{"formula": "gaseous Bi(OtBu)3", "case": "name: tris(tert-butoxo)bismuth", "xc": "ωB97M-V//ωB97X-D3(BJ)", "remark": "not checked against measurements", "vertical ionization energy [eV]": 8.82, "adiabatic ionization energy [eV]": 8.27, "adiabatic electron affinity [eV]": 0.85, "anion vertical detachment energy [eV]": 2.41}
{"formula": "bare Si(100), with buckled dimers (p(2×2))", "case": "surface Si atom (bonded to 3 Si, and to Ge of the adsorbate; 0.4 Å below the adsorbate-free surface's top heavy atom) beside reacted GeCl4 (split into Cl2Ge (on Si) and 2 × Cl (on Si)), coverage 0.85 per nm²", "xc": "HSE06 ΔSCF on r2SCAN+rVV10 geometries", "remark": "its lab check passed, but had no case like this; other products may be lower", "core-level Si 2p3/2 binding energy (from the vacuum level of the adsorbate-free surface, calibrated to one measured line) [eV]": 104.27, "core-level Si 2p3/2 binding-energy shift (relative to the substrate's own line) [eV]": -0.03}
{"formula": "InGaZnO₄ (amorphous, low density, 5.24 g/cm³)", "case": "O atom (bonded to 1 In, 1 Ga and 1 Zn; 2.71 Å from the defect) at an O vacancy holding one H (charge +1; as H on metal; the missing O was bonded to 2 In, 1 Ga and 1 Zn; nearest metals Ga at 1.8 Å, Zn at 2.0 Å, In at 2.5 Å, In at 3.1 Å and In at 3.7 Å)", "xc": "r2SCAN meta-GGA", "remark": "such values missed their lab check; a learned potential made the glass", "quadrupole coupling C_Q of ¹⁷O [MHz]": 5.25, "field-gradient asymmetry η": 0.28}
{"formula": "alpha-quartz O₂Si", "sg": "No. 154", "case": "Sc-on-Si substitution (Sc_{Si}), charge +1, spin 1, about C1 symmetry, nucleus: O with 2 Si at 1.62 Å, 5.2 Å from the atom with the most spin", "xc": "HSE06 hybrid DFT", "remark": "a lower, rearranged state exists", "principal ¹⁷O hyperfine value (smallest in size) [MHz]": 7.51, "principal ¹⁷O hyperfine value (middle in size) [MHz]": 7.59, "principal ¹⁷O hyperfine value (largest in size) [MHz]": -21.5, "core-polarization part of the isotropic ¹⁷O hyperfine coupling [MHz]": 8.03}
{"formula": "monoclinic HfO₂", "case": "Ru-on-Hf substitution (Ru_{Hf}), charge +2, spin 1, about C1 symmetry, nucleus: Hf with 7 O at 2.03 to 2.23 Å, 3.43 Å from the atom with the most spin", "xc": "HSE06 hybrid DFT", "remark": "hardly checked against measurements for such a metal; the isotropic part lacks core polarization", "principal ¹⁷⁷Hf hyperfine value (smallest in size) [MHz]": 4.86, "principal ¹⁷⁷Hf hyperfine value (middle in size) [MHz]": 5.11, "principal ¹⁷⁷Hf hyperfine value (largest in size) [MHz]": 7.63}
{"formula": "vapor-phase elimination of atomic F from ZnHF to give ZnH", "xc": "ωB97M-V//ωB97X-D3(BJ)", "remark": "not checked against measurements", "bond dissociation energy at 0 K [eV]": 5.48}
{"formula": "NiSi₂", "case": "(331) surface plane, fluorite structure, unreconstructed, terrace ending in a whole Si-Ni-Si layer, vicinal to (111), lowest-energy edge termination in PBEsol at midway chemical potentials, whose least coordinated atom is Ni with 6 neighbours, stoichiometric", "xc": "DFT (PBEsol)", "remark": "not checked against measurements", "surface energy [J/m²]": 1.4}
{"formula": "ligand redistribution CoCl₂(g) + AlH₃(g) → CoHCl(g) + AlH₂Cl(g)", "xc": "ωB97X-D3(BJ)", "Co-H distance (new bond in the first product) [Å]": 1.57, "Co-H Mayer bond order (new bond in the first product)": 0.96, "Hirshfeld charge on the Co in the first product [e]": 0.47, "Al-Cl distance (new bond in the second product) [Å]": 2.10, "Al-Cl Mayer bond order (new bond in the second product)": 1.18, "Hirshfeld charge on the Al in the second product [e]": 0.52}
{"formula": "silylation channel of the gas-phase MoOCl₄ + SiHCl₃ reaction leading to MoO(SiCl₃)Cl₃ + HCl", "xc": "ωB97X-D3(BJ)", "reaction entropy at 298 K and 1 bar [J/(mol K)]": -15.4, "zero-point contribution to the reaction enthalpy [kJ/mol]": -6.0}
{"formula": "gas-phase protolysis Ir(acac)(cod) + HCl → Ir(cod)Cl + Hacac", "case": "Hacac: acetylacetone (enol), acac: acetylacetonate, cod: 1,5-cyclooctadiene", "xc": "ωB97X-D3(BJ)", "Ir-Cl distance (new bond in the first product) [Å]": 2.29, "Ir-Cl Mayer bond order (new bond in the first product)": 0.84, "Hirshfeld charge on the Ir in the first product [e]": 0.24, "H-O distance (new bond in the second product) [Å]": 1.01, "H-O Mayer bond order (new bond in the second product)": 0.86}
{"formula": "a-In-Ga-O (cation ratio In:Ga = 3:1)", "case": "O atom (bonded to 2 In and 1 Ga; 3.91 Å from the defect) at interstitial H (charge -1; as H on metal; nearest metals In at 1.8 Å, In at 2.0 Å, Ga at 3.3 Å, Ga at 3.4 Å and Ga at 3.5 Å)", "xc": "LAK on r2SCAN geometries", "remark": "such values missed their lab check; a learned potential made the glass; usually not the lowest form at this charge; includes a lasting rearrangement of the glass", "quadrupole coupling C_Q of ¹⁷O [MHz]": 4.79}
{"formula": "interfacial Co in the Cu(111)/TaN(111) coincidence cell (rocksalt TaN terminated by Ta)", "case": "substituting on the most open Cu site, one solute atom per 0.72 nm², matched at 13:9 surface cells, rotated by 13.9°, TaN strained by -2.3% and -2.3%", "xc": "r2SCAN meta-GGA", "remark": "not checked against measurements; an idealized interface, with no sites tried inside the TaN; the partner has distorted", "segregation energy from a substitutional site in bulk Cu (negative if bound) [eV]": -0.26}
{"formula": "rock-salt TiN", "sg": "Fm-3m", "case": "S on N's site", "xc": "RPBE", "remark": "not checked against measurements", "relaxation volume [Å³]": 11.7, "slope of the formation energy with tensile biaxial strain in the (001) plane [meV/%]": -295, "slope of the formation energy with tensile strain under uniaxial stress along [100] [meV/%]": -120}
{"formula": "OH-terminated α-Al₂O₃(0001) with 15.3 bridging OH nm⁻²", "case": "band of the O-H stretch of hydrogen-bonded OH bonded to two Al and Mo (the lower in wavenumber of 2 such; one mode per cell) at the reacting site after the step O-H* + MoOCl4 → O-MoOCl3* + HCl, 1.4 nm² cell", "xc": "r2SCAN+rVV10", "remark": "such values missed their lab check in r2SCAN+rVV10; the product may have lower forms", "harmonic wavenumber [cm-1]": 3439, "harmonic wavenumber with D in place of H [cm-1]": 2504}
{"formula": "clean AlN(10-10) surface", "case": "reaction Mg (adatom) + Al (top layer) → Mg (top layer) + Al (adatom) (incorporation of an adatom), 1.23 nm² cell", "xc": "HSE06-D3(BJ)//r2SCAN+rVV10", "remark": "not checked against measurements", "incorporation energy (negative if favourable) [eV]": 0.15}
{"formula": "bare Ru(0001)", "case": "reaction MoCl5 → MoCl4* + Cl* at a full inhibitor layer of 3-hexyne (bound by hexyne → C6H9* + ½ H2; 3.2 per nm²), 1.57 nm² cell, gas at 10 Pa", "xc": "transition-state theory on optB88-vdW//r2SCAN+rVV10", "remark": "not checked against measurements; an unconfirmed saddle; each molecule is taken to wait as the bound ion; the adsorbed precursor is ionized, so this holds only at about one per cell; with estimated vibrations", "Arrhenius activation energy of the reaction from the adsorbed state (400 °C) [eV]": 0.73, "log10 of the rate constant of the reaction from the adsorbed state in s⁻¹ (400 °C)": 6.0, "log10 of the forward rate per site in s⁻¹, ignoring the reverse reaction (400 °C)": 3.5}
{"formula": "hexafluoroacetylacetone (enol) adsorbed on bare Cu2O(111)", "case": "coverage 0.81 per nm², intact", "xc": "RPBE-D3//r2SCAN+rVV10", "remark": "not checked against measurements; at best metastable, as a reacted form is lower in r2SCAN+rVV10", "adsorption energy (negative if bound) [eV]": -0.75}
{"formula": "cation-deficient wurtzite AlN with 2.08% of cation sites vacant to compensate Zr on 6.25% of cation sites", "case": "(0001) film at +2% biaxial strain, one quasi-random Al44Zr3N48 cell", "xc": "DFT (PBEsol)", "remark": "not checked against measurements", "longitudinal sound speed along c at open circuit [km/s]": 9.38}
{"formula": "amorphous mixed oxide of indium, gallium and zinc in the atomic proportions 3:1:1", "case": "O atom (bonded to 2 In and 1 Ga at 1.88 to 2.22 Å), defect-free, quenched sample 4", "xc": "LAK on r2SCAN geometries", "remark": "such values missed their lab check; a learned potential made the glass", "quadrupole coupling C_Q of ¹⁷O [MHz]": 2.88}
{"formula": "Pt at the Σ3 (112)[1-10] symmetric tilt grain boundary of bcc Mo", "case": "one solute atom per 0.73 nm²", "xc": "RPBE", "remark": "only its sign in r2SCAN was checked against measurements", "Rice-Wang change in the work of separation per solute atom (negative if embrittling) (solute at its most stable site on either fracture surface) [eV]": -0.73}
{"formula": "NiSi", "sg": "Pnma", "case": "dissolved Pt, rich limits set by the pure elements or spontaneous vacancies, ignoring other compounds", "xc": "optB86b-vdW on r2SCAN geometries", "remark": "not checked against measurements", "equilibrium activation energy of diffusion as an interstitial, from its most stable site (Ni-rich) [eV]": 3.38, "equilibrium activation energy of diffusion as an interstitial, from its most stable site (Si-rich) [eV]": 4.36}
{"formula": "a-Ga-Zn-O (cation ratio Ga:Zn = 1:1)", "case": "Zn atom (neighbours O at 1.95, 1.96 and 2.15 Å; H at 1.64 Å; nearest metal Ga at 2.81 Å; 1.64 Å from the defect) at an O vacancy holding one H (charge -1; as H on metal; the missing O was bonded to 2 Ga and 2 Zn; nearest metals Ga at 1.5 Å, Ga at 1.6 Å, Zn at 1.9 Å, Zn at 2.4 Å and Zn at 2.9 Å)", "xc": "HSE06 ΔSCF on r2SCAN geometries", "remark": "not checked against measurements; a learned potential made the glass; metals trap two of the electrons, and in HSE06 such forms are almost never as stable as charge +1; without the cell's charged background, about 0.2 eV higher per unit of positive charge", "core-level Zn 2p binding-energy shift (relative to its element's mean in the defect-free film) [eV]": -0.30}
{"formula": "organosilicate glass (SiCOH) with CH3/Si = 1/3 (Si₃₀C₁₀O₅₅H₃₀ model)", "case": "one Xe atom, at one cell's lowest site, centred 2.61 Å from the nearest atom of the undisturbed glass, closest contact Xe to H 2.98 Å", "xc": "rev-vdW-DF2 on r2SCAN+rVV10 geometries", "remark": "not checked against measurements; the glass is a bond-switching model", "solution energy (from the free gas, negative if bound) [eV]": -0.22}
{"formula": "O vacancy decorated with 2 H atoms near the amorphous HfO₂/amorphous InGa₃Zn₂O₈ interface", "case": "5.8 Å into the amorphous HfO2 from interface 1", "xc": "TASK", "remark": "one site in one model; a metastable level in HSE06; the passivant doesn't stay bonded at the defect; the same calculation in HSE06 missed its lab check", "transition level above valence band of amorphous InGa3Zn2O8 (+3/+2) [eV]": 0.40}
{"formula": "bare W(110) surface", "case": "ordered monolayer of the alkyne C12H5F17 (R-C≡CH → RCC* + ½ H2, R = 1H,1H,2H,2H-perfluorodecyl)", "xc": "r2SCAN+rVV10 on rev-vdW-DF2 geometries", "remark": "not checked against measurements; a small difference, which magnifies errors", "reaction energy per added molecule (on going from 2.36 to 2.83 per nm², negative if favourable) [eV]": -4.6, "reaction energy per added molecule (on going from 2.83 to 3.54 per nm², negative if favourable) [eV]": -5.9}
{"formula": "AsGa", "case": "Ge-on-Ga substitution (Ge_{Ga}), charge +1", "xc": "r2SCAN meta-GGA", "displacement of Ge from the lattice site [Å]": 0.00}
{"formula": "perovskite cell of 4 SrTiO₃ units with co-substitution of 1 Ti by In and 1 O by F", "case": "lowest arrangement found, stress-free, space group P1, pseudocubic axes a ≤ b ≤ c", "xc": "DFT (PBEsol)", "remark": "the same calculation in r2SCAN+rVV10 missed its lab check; the cell is polar, so this may be a frozen ferroelectric's response; omits the quantum motion that keeps real SrTiO3 non-polar", "soft-mode frequency along a [cm-1]": 94, "soft-mode frequency along b [cm-1]": 60, "soft-mode frequency along c [cm-1]": 112, "soft-mode share of the ionic permittivity along a": 0.19, "soft-mode share of the ionic permittivity along b": 0.11, "soft-mode share of the ionic permittivity along c": 0.10}
{"formula": "the reaction Si2H6* + Br* → SiH3SiH2* + HBr* on Si-terminated C54-TiSi2(111) precovered with 8.8 Br per nm²", "case": "1.36 nm² cell", "xc": "harmonic transition-state theory on RPBE//rev-vdW-DF2", "remark": "the surface itself rearranges; the layer has a lower arrangement that the search missed; the barrier may be too high, as the path starts above the reactants' lowest state; the layer rearranges into a lower form than its reference; the search may have missed a lower arrangement of the layer; may include a further rebuilding of the surface; the layer is metastable", "log10 of the forward rate constant in s⁻¹ (200 °C, per site at unit coverages)": -14.9, "log10 of the forward rate constant in s⁻¹ (300 °C, per site at unit coverages)": -10.4, "log10 of the forward rate constant in s⁻¹ (400 °C, per site at unit coverages)": -7.2}
{"formula": "Si-terminated TiSi(210) (unit cell with b < c < a) with an adsorbed layer of SiH₃", "case": "0.97 nm² cell", "xc": "rev-vdW-DF2", "remark": "not checked against measurements", "mean formation energy per adsorbate (1.0 per nm², against SiH4(g) and H2(g)) [eV]": -0.96, "mean formation energy per adsorbate (2.1 per nm², against SiH4(g) and H2(g)) [eV]": -1.00, "mean formation energy per adsorbate (3.1 per nm², against SiH4(g) and H2(g)) [eV]": -1.00, "mean formation energy per adsorbate (4.1 per nm², against SiH4(g) and H2(g)) [eV]": -0.97, "mean formation energy per adsorbate (5.1 per nm², against SiH4(g) and H2(g)) [eV]": -0.89, "mean formation energy per adsorbate (6.2 per nm², against SiH4(g) and H2(g)) [eV]": -0.76}
{"formula": "the reaction cyclo[C(CH3)CH2CH2CH2CH]* → cyclo[C(CH3)CH2CH2CHCH]* + H* on Al/Sc-terminated Al3Sc(111)", "xc": "r2SCAN+rVV10//rev-vdW-DF2", "remark": "the same calculation in rev-vdW-DF2 missed its lab check", "activation barrier from the adsorbed reactant [eV]": 0.69, "energy of the transition state relative to the gas-phase reactant [eV]": 0.02}
{"formula": "amorphous mixed oxide of indium, gallium and zinc in the atomic proportions 4:2:3", "case": "O atom (bonded to 1 In, 1 Ga and 2 Zn; 3.63 Å from the defect) at an O vacancy (charge +2; the missing O was bonded to 1 In, 2 Ga and 1 Zn; nearest metals In at 2.2 Å, Ga at 2.2 Å, Ga at 2.4 Å, Zn at 3.1 Å and Ga at 3.2 Å)", "xc": "r2SCAN meta-GGA", "remark": "not checked against measurements; a learned potential made the glass; the structure isn't a minimum in HSE06; without the cell's charged background, about 0.2 eV higher per unit of positive charge; with the core hole its sign may differ", "initial-state O 1s binding-energy shift (relative to its element's mean in the defect-free film) [eV]": 0.14, "initial-state O 1s binding-energy shift (relative to the same atom without the defect) [eV]": 0.27}
{"formula": "CH₃NC* dissociation to CH₂NC* + H* at the (111) surface of iridium", "xc": "rev-vdW-DF2", "remark": "not checked against measurements", "reaction energy (each species adsorbed separately) [eV]": 0.15}